Calculated properties

1. reaction H2* + Br* → HBr* + H* on Mo5Si3(110): non-spin-polarized r2SCAN+rVV10//rev-vdW-DF2 in VASP (remark: the same calculation in rev-vdW-DF2 missed its lab check; these minima needn't be the lowest) ΔE‡_fwd relative to the local minimum adjoining the TS on the reactant side 0.797 eV, transition-state energy relative to the local minimum just after it on the reaction path 0.463 eV
2. (110) facet of NiF₂, reaction Ni* + 2 F* + pyridine(g) → Ni vacancy + NiF2(py)(g) (py = pyridine) at a top Ni atom (originally bonded to 5 F), simulation cell with a 1.20 nm² cross-section parallel to the surface: r2SCAN+rVV10 (remark: not checked against measurements) overall reaction energy per atom removed 4.10 eV
3. Pca2_1 HfO₂:Sr with 3.12% Sr on the cation sublattice and 1.56% compensating plus 3.12% uncompensated V_O on the O sublattice, fully relaxed, one Hf₃₁SrO₆₁ SQS, uniform shift-across (SA) switching path through Pbcm, O passing through the cation planes: PBEsol (remark: not checked against measurements) switching barrier E_b 157.7 meV per formula unit, energy offset of the reversed-polarization state from the starting state, without dopant migration 12.9 meV per formula unit, P_sp (half the switching charge along c) 65.6 μC/cm2
4. regular Ge-O bond near the interface of Al₂O₃ on Ge(001), 0.1 Å into the amorphous Al2O3 from interface 1, the upper (001) face of Ge against Al2O3, total charge 0, reaction: Ge-O + H2 → Ge-H + H-O: r²SCAN (remark: one path at one site in one model; not checked against measurements) E_a,fwd 0.75 eV, reverse barrier 0.57 eV, reaction energy 0.19 eV
5. a-In₂O₃, O atom (bonded to 3 In; to 4 In without the defect; 3.14 Å from the defect) at an O vacancy holding two H (charge 0; as two H on metals; the missing O was bonded to 3 In; nearest metals In at 2.2 Å, In at 2.3 Å, In at 2.4 Å, In at 3.2 Å and In at 3.2 Å): r²SCAN (remark: not checked against measurements; a learned potential made the glass; with the core hole its sign may differ) initial-state chemical shift of the O 1s binding energy from its mean in the defect-free film 0.17 eV, initial-state ΔBE(O 1s) vs. the same atom without the defect -0.01 eV
6. α-cristobalite SiO2(101) with 4.9 single silanols per nm², etch step (*O)3Si(CH3) + CF3(g) → (*O)3Si(CH2•) + CHF3(g) (CF3• taking H), 1.63 nm² cell: r2SCAN+rVV10 zero-point vibrational energy (ZPVE) correction to the barrier height from the adsorbed state -0.13 eV, ΔE_ZPE of the transition state vs. separated reactants -0.11 eV, ZPE(adsorbed reactant state) − ZPE(separated reactants) 0.01 eV, zero-point contribution to ΔE_rxn from separated reactants to separated products -0.01 eV
7. hydroxylated monoclinic ZrO2(-111), with 4.5 bridging OH per nm², reaction O-H* + AlMe2(OiPr) → O-AlMe(OiPr)* + CH4 (first ligand exchange), 1.33 nm² cell: r2SCAN+rVV10 E_HOMO − E_vac of the slab after the reaction step with any gaseous product removed -6.43 eV, lowest unoccupied orbital energy of the slab on the vacuum scale after the step, once any gaseous product has left -2.06 eV, outward dipole of the supercell after the reaction and removal of any gaseous by-product, minus that of the pre-reaction surface 0.03 e Å
8. CH₃C(N)NC on Al/Ru-terminated RuAl(110): r2SCAN+rVV10//rev-vdW-DF2 (remark: the same calculation in rev-vdW-DF2 missed its lab check; the slab's lower magnetic state isn't used) formation energy (gas-phase references: CH₄, NH₃, H₂) 3.75 eV
9. silicon (Si) in P6₃/mmc, hexagonal, hexagonal-diamond structure, in tension along [10-10], other stresses relaxed: r²SCAN true stress at 15% tensile strain 20.1 GPa, true stress at 17.5% tensile strain 21.1 GPa, true stress at 20% tensile strain 21.6 GPa, true stress at 22.5% tensile strain 21.7 GPa, true stress at 25% tensile strain 21.6 GPa, true stress at 27.5% tensile strain 21.2 GPa
10. pre-reaction complex of the gas-phase protolysis W(OH)₂F₄ + H₂O → W(OH)₃F₃ + HF, 2S+1 = 1: ωB97X-D3(BJ) distance between the W and F atoms whose bond is broken in the reaction 1.90 Å, Mayer bond order of the W–F bond broken in the reaction 0.90, distance between the H and O atoms whose bond is broken in the reaction 0.97 Å, Mayer bond order of the H–O bond broken in the reaction 0.97, W–O distance (bond formed in the reaction) 3.76 Å, Mayer bond order of the new W–O bond made by the reaction 0.03
11. wet-etch step in which HF cleaves the Si-O bond of Si(CH₂OH)(OH)₂-OSiH₃, a cluster representing a low-κ film or a silane monolayer, in aqueous solution, microsolvated by 3 extra waters, 1 mol/L etchant, associative route: ωB97M-V/SMD//B3LYP-D4 (remark: this method missed its lab check) relative electronic energy of the product complex (separated reactants set to zero) -48.4 kJ/mol
12. HCl-dosed β-Si₃N₄(0001) (5.3 nm⁻² HCl on 6.0 nm⁻² NH₂ and 6.0 nm⁻² NH), one impact of a neutral 25 eV Ar atom, incident along the normal, on a line that passes 1.56 Å from Cl 2.5 Å above the top and 0.60 Å from H 0.7 Å above the top, slab at 0 K, depths below the host's highest atom, negative above it: r2SCAN molecular dynamics (remark: one trajectory, not a mean) lattice kinetic energy of the slab at time 426.2 fs 5.05 eV, lattice kinetic energy of the slab at time 467.1 fs 4.09 eV, lattice kinetic energy of the slab at time 507.8 fs 4.18 eV
13. bare Mo(110) slab, Hf atom (bonded to 4 O, and to Mo of the surface) of intact adsorbed Hf(OEt)4, surface coverage 0.65 nm⁻²: PBEsol ΔSCF on r2SCAN+rVV10 geometries (remark: its lab check passed, but had no case like this; its calibration, in a metal, may not carry over; less sure for a transition metal in a compound) Hf 4f7/2 binding energy (referenced to the Fermi level, calibrated to one measured line) 15.00 eV
14. ferroelectric Pca2_1 Hf₀.₅Zr₀.₅O₂(001) film sandwiched between W(110) electrodes under short-circuit conditions, 8 cation planes thick, ordered alloy, bcc W strained to fit the film, abrupt single-domain model, polarization counted from cubic fluorite, with W in place of all the outermost cations and 1 O added for each outermost cation at its top interface, polarized away from the top interface: LDA on r2SCAN+rVV10 geometries (remark: not checked against measurements; the film became distorted at an interface) top-contact Schottky barrier for electrons minus that of the stoichiometric contact 0.86 eV
15. amorphous oxide with a metal composition of In:Ga:Zn = 2:1:2, O atom (bonded to 3 In and 1 Ga; 3.33 Å from the defect) at an O vacancy (charge 0; the missing O was bonded to 3 In and 1 Zn; nearest metals In at 1.7 Å, Zn at 1.8 Å, In at 2.1 Å, In at 2.6 Å and Zn at 3.5 Å): r²SCAN (remark: not checked against measurements; a learned potential made the glass; with the core hole its sign may differ) initial-state chemical shift of the O 1s binding energy from its mean in the defect-free film 0.33 eV, initial-state ΔBE(O 1s) vs. the same atom without the defect 0.19 eV
16. amorphous oxide with a metal composition of In:Ga:Zn = 1:4:1, In atom (bonded to 5 O at 2.12 to 2.18 Å), non-defective cell, melt-quench realization 5: r2SCAN with semicore states (remark: such values missed their lab check, which had only other elements; a learned potential made the glass) C_Q(¹¹⁵In) -210 MHz